crystal  symmetry  case  theory  remark  result
WBe12  I4/mmm  (101) surface, ending in half a plane of Be over WBe4  r²SCAN  -  vacuum work function 4.75 eV
quartz-type GeO₂  -  Si_Ge-Si_Ge  HSE06  -  pair binding energy (positive means attraction) for Fermi level at the host's own trapped hole's level 0.00 eV; pair binding energy (positive means attraction) for EF = Ev + Eg/2 0.00 eV; pair binding energy (positive means attraction) for n-type limit, EF = Ec 0.00 eV; pair binding energy (positive means attraction) for neutral pair from neutral constituents 0.00 eV
perovskite BiO₃Rh(010) slab  -  terminated by half a plane of BiO over O  r²SCAN  -  surface energy γ 1.46 J/m²
CuS₇SiY₃  P6₃, No. 173  point defect Vac_Y  HSE06  -  ε(+1/+3) − Ev 0.15 eV; Ec − ε(+1/+3) 2.60 eV; ε(-2/+1) − Ev 0.75 eV; Ec − ε(-2/+1) 2.00 eV; ε(-3/-2) − Ev 1.17 eV; Ec − ε(-3/-2) 1.58 eV
thortveitite (O₇Sc₂Si₂)  C2/m, No. 12  point defect Co_Sc  HSE06  -  ε(0/+3) − Ev 0.19 eV; Ec − ε(0/+3) 6.20 eV; ε(-1/0) − Ev 2.16 eV; Ec − ε(-1/0) 4.23 eV
olivine GeMg₂O₄  -  point defect Vac_O, on the 8d position, fractional coordinates 0.16, 0.52, 0.27  r2SCAN with HSE06 band edges  further charges may be stable  ε(0/+2) − Ev 2.50 eV; Ec − ε(0/+2) 2.97 eV
beta-GaNaO₂  -  point defect Vac_Ga, under the most favorable growth conditions for the defect  r2SCAN with HSE06 band edges  further charges may be stable  defect formation energy of the -3 charge state for EF at the valence band edge 15.19 eV
AuBaLaSe₂Te  Cmcm, No. 63  point defect Vac_La, under the most favorable growth conditions for the defect  r2SCAN+rVV10 with HSE06 band edges  further charges may be stable  formation energy ΔEf with the Fermi level at the center of the bandgap 1.17 eV